r2SCAN+rVV10 shifted to the HSE06 gap predicts that Ruddlesden-Popper Ba4Zr3S10 (space group I4/mmm) has a theoretical absorption onset relative to the band gap of 0.76 eV, a photon energy hν at the 10 per micron onset of direct absorption of 2.40 eV, an α_direct at λ = 589 nm of 2.8 per μm and an ideal PCE at 0.5 μm absorber thickness (direct transitions only) of 16.9 %.
r2SCAN+rVV10 shifted to the HSE06 gap gives trigonal As2 K2 S6 Sn1 (space group P-3) a theoretical absorption onset relative to the band gap of 0.29 eV, a photon energy hν at the 10 per micron onset of direct absorption of 2.91 eV, an α_direct at λ = 589 nm of 0.00 per μm and an ideal PCE at 0.5 μm absorber thickness (direct transitions only) of 15.2 %.
r2SCAN+rVV10 shifted to the HSE06 gap gives C10H16Cl2N2O4 (space group P21/c) a theoretical absorption onset relative to the band gap of 0.79 eV, a photon energy hν at the 10 per micron onset of direct absorption of 3.46 eV, an α_direct at λ = 589 nm of 0.00 per μm and an ideal PCE at 0.5 μm absorber thickness (direct transitions only) of 2.7 %.
r2SCAN+U shifted to the HSE06 gap gives monoclinic Co3 Mn5 O16 (space group Cm) a theoretical absorption onset relative to the band gap of 0.31 eV, a photon energy hν at the 10 per micron onset of direct absorption of 3.06 eV, an α_direct at λ = 589 nm of 0.00 per μm and an ideal PCE at 0.5 μm absorber thickness (direct transitions only) of 8.6 %.
r2SCAN shifted to the HSE06 gap predicts that triclinic Ba3 Nb1 O6 (space group P1) has a theoretical absorption onset relative to the band gap of 0.04 eV, a photon energy hν at the 10 per micron onset of direct absorption of 3.12 eV, an α_direct at λ = 589 nm of 0.00 per μm and an ideal PCE at 0.5 μm absorber thickness (direct transitions only) of 13.5 %.
r2SCAN shifted to the HSE06 gap gives orthorhombic Cl2 Cu5 P1 Se4 (space group Amm2) a theoretical absorption onset relative to the band gap of 0.08 eV, a photon energy hν at the 10 per micron onset of direct absorption of 2.25 eV, an α_direct at λ = 589 nm of 5.1 per μm and an ideal PCE at 0.5 μm absorber thickness (direct transitions only) of 23.6 %.
r2SCAN shifted to the HSE06 gap gives hexagonal P3 Tm1 Zn3 (space group P63/mmc) (remark: 4f levels left out) a theoretical absorption onset relative to the band gap of 1.32 eV, a photon energy hν at the 10 per micron onset of direct absorption of 2.50 eV, an α_direct at λ = 589 nm of 0.025 per μm and an ideal PCE at 0.5 μm absorber thickness (direct transitions only) of 5.5 %.
r2SCAN shifted to the HSE06 gap predicts that monoclinic La1 Nb7 O12 (space group P21/c) has a theoretical absorption onset relative to the band gap of 0.25 eV, a photon energy hν at the 10 per micron onset of direct absorption of 1.79 eV, an α_direct at λ = 589 nm of 16 per μm and an ideal PCE at 0.5 μm absorber thickness (direct transitions only) of 26.7 %.
r2SCAN+rVV10 shifted to the HSE06 gap gives trigonal Mo2 Se6 W1 (space group P3m1) a theoretical absorption onset relative to the band gap of 0.36 eV, a photon energy hν at the 10 per micron onset of direct absorption of 2.00 eV, an α_direct at λ = 589 nm of 13 per μm and an ideal PCE at 0.5 μm absorber thickness (direct transitions only) of 21.1 %.
r2SCAN shifted to the HSE06 gap gives tetragonal Cs2 Cu1 H5 (space group I4mm) a theoretical absorption onset relative to the band gap of 0.03 eV, a photon energy hν at the 10 per micron onset of direct absorption of 4.23 eV, an α_direct at λ = 589 nm of 0.00 per μm and an ideal PCE at 0.5 μm absorber thickness (direct transitions only) of 13.0 %.
r2SCAN shifted to the HSE06 gap gives LiAcSbH (space group P3m1) a theoretical absorption onset relative to the band gap of 0.55 eV, a photon energy hν at the 10 per micron onset of direct absorption of 2.70 eV, an α_direct at λ = 589 nm of 0.10 per μm and an ideal PCE at 0.5 μm absorber thickness (direct transitions only) of 11.5 %.
r2SCAN+U shifted to the HSE06 gap predicts that monoclinic Ca1 O13 P3 Ti3 (space group P21/m) has a theoretical absorption onset relative to the band gap of 0.60 eV, a photon energy hν at the 10 per micron onset of direct absorption of 5.81 eV, an α_direct at λ = 589 nm of 0.00 per μm and an ideal PCE at 0.5 μm absorber thickness (direct transitions only) of 3.4 %.